First-principles data

alpha-quartz SiO2 [P3221], interstitial Au atom (Au_i), charge +2, spin 1/2, about C2 symmetry, nucleus: O with 2 Si at 1.70 Å and 1 Au at 2.04 Å, 2.04 Å from the atom with the most spin, mean of 2 alike by r²SCAN on HSE06 geometries => quadrupole coupling eQVzz/h of ¹⁷O 6.83 MHz, net spin on the atom (in its Voronoi cell) 0.074 electrons
baddeleyite-type HfO2, interstitial Ti atom (Ti_i), charge +1, spin 1/2, about Ci symmetry, nucleus: O with 4 Hf at 2.14 to 2.24 Å, 4.81 Å from the atom with the most spin, mean of 2 alike by r²SCAN on HSE06 geometries => quadrupole coupling eQVzz/h of ¹⁷O -0.75 MHz, net spin on the atom (in its Voronoi cell) 0.001 electrons